DFT results

## Yb3Ge5/Ga2AsP(110) Schottky contact
r2SCAN results
interfacial energy: -0.16 J/m^2

## PtSn4/GaN(000-1) Schottky contact
r2SCAN results
interfacial energy: 1.23 J/m^2

## TiB2/AlGaN2(10-10) Schottky contact
r2SCAN results
interfacial energy: 1.73 J/m^2

## WN/β-Ga2O3(010) Schottky contact
r2SCAN results
interfacial energy: 0.48 J/m^2

## Zn/Ga2AsSb(001) Schottky contact
r2SCAN results
interfacial energy: 0.53 J/m^2

## NbN on SiGe(001)
r2SCAN results
interfacial energy: 1.14 J/m^2

## VZn3/AlGaN2(000-1) Schottky contact
r2SCAN results
interfacial energy: 0.79 J/m^2

## NbN/Cd2SeTe(001) Schottky contact
r2SCAN results
interfacial energy: 0.89 J/m^2

## Ga/diamond(110) Schottky contact
r2SCAN results
interfacial energy: 3.51 J/m^2

## AuSn on AlAs(001)
r2SCAN results
interfacial energy: 0.71 J/m^2

## InP3/c-BN(110) Schottky contact
r2SCAN results
interfacial energy: 3.25 J/m^2

## Pd on Cd2SeTe(001)
r2SCAN results
interfacial energy: 0.13 J/m^2

## Yb3Si5 on GaAs(001)
r2SCAN results
interfacial energy: -0.24 J/m^2

## HfSi/InGaAs2(001) Schottky contact
r2SCAN results
interfacial energy: 0.66 J/m^2

## Au3In on Ga2AsSb(001)
r2SCAN results
interfacial energy: 0.34 J/m^2

## In/InGaAs2(001) Schottky contact
r2SCAN results
interfacial energy: 0.37 J/m^2

## W/InAlAs2(001) Schottky contact
r2SCAN results
interfacial energy: 2.10 J/m^2

## HfC/InGaAs2(001) Schottky contact
r2SCAN results
interfacial energy: 0.60 J/m^2

## Ru2P/InGaP2(110) Schottky contact
r2SCAN results
interfacial energy: 0.56 J/m^2

## LaZn/Si(110) Schottky contact
r2SCAN results
interfacial energy: -0.51 J/m^2

## TaN/diamond(110) Schottky contact
r2SCAN results
interfacial energy: 4.32 J/m^2

## LaS on ZnO(000-1)
r2SCAN results
interfacial energy: -1.73 J/m^2

## Sr/AlAs(001) Schottky contact
r2SCAN results
interfacial energy: -1.90 J/m^2

## ScCu on GaN(000-1)
r2SCAN results
interfacial energy: -1.08 J/m^2